Compound & Symmetry & Case & Method & Remark & Result \\
\hline
WNbS2Se2 & Cm & 2D form, 4 layers thick & PBE+D3(BJ) & - & mean nearest-neighbour distance 2.461 angstrom; separation of the outermost nuclei along the surface normal 21.42 angstrom; average interlayer distance d 6.043 angstrom \\
sodium yttrium fluoride & - & thin (11-20)-oriented layer, ≈8-Å-thick layer, film plane {110} in the underlying cubic frame, outermost Y exchanged for Sc & DFT (LDA) & - & mean nearest-neighbour distance 2.075 angstrom; separation of the outermost nuclei along the surface normal 5.845 angstrom; distance from a substituted site to the nearest host atom in the film 1.934 angstrom \\
VZr2N3 (10-10) & P-3m1 & 8.1 Å thick layer & DFT-PBEsol & doubtful & mean nearest-neighbour distance 2.054 angstrom; slab thickness between the outermost nuclei 6.983 angstrom; shortest interatomic distance 1.853 angstrom \\
Co2SrP2 (101) & I4/mmm & 3.5 Å thick layer & DFT-PBEsol & - & mean nearest-neighbour distance 2.309 angstrom; slab thickness between the outermost nuclei 2.399 angstrom; shortest interatomic distance 2.120 angstrom \\
yttrium niobate (100) & P2_1 & 5.2 Å thick layer & DFT-PBE & - & mean nearest-neighbour distance 1.987 angstrom; slab thickness between the outermost nuclei 4.328 angstrom; shortest interatomic distance 1.833 angstrom \\
Zn3MgS2Se2 (11-20) & P3m1 & 4.0 Å thick layer & DFT-PBE & - & mean nearest-neighbour distance 2.333 angstrom; slab thickness between the outermost nuclei 2.662 angstrom; shortest interatomic distance 2.262 angstrom \\
AlGaNAs (11-20) & R3m & 5.3 Å thick layer & DFT-PBE & - & mean nearest-neighbour distance 2.041 angstrom; slab thickness between the outermost nuclei 4.595 angstrom; shortest interatomic distance 1.845 angstrom \\
silver copper sulfide (100) & Cmcm & 3.9 Å thick layer & DFT-PBEsol & - & mean nearest-neighbour distance 2.217 angstrom; slab thickness between the outermost nuclei 3.037 angstrom; shortest interatomic distance 2.149 angstrom \\